Calculated properties

With PBEsol, we obtain for GaAl4B3P8 (space group No. 8) a harmonic average of the effective mass of holes over crystal directions of 0.335 mₑ.